DFT results

Within DFT-r2SCAN, an O atom (neighbours Ga at 1.89 Å (which has 5 O), In at 2.06 Å (5 O), In at 2.20 Å (5 O); 2.24 Å from the defect) at an O vacancy holding one H (charge -1; as H on metal; the missing O was bonded to 2 In and 1 Ga; nearest metals Ga at 1.9 Å, In at 2.3 Å, In at 2.3 Å, In at 3.3 Å and In at 3.5 Å) in amorphous In-Ga-Zn-O (In:Ga:Zn = 3:2:1) (remark: such values missed their lab check; a learned potential made the glass; it may ionize in a larger cell; metals trap two of the electrons, and in HSE06 such forms are almost never as stable as charge +1) is found to have a quadrupole coupling C_Q of ¹⁷O of -3.69 MHz and a field-gradient asymmetry η of 0.81.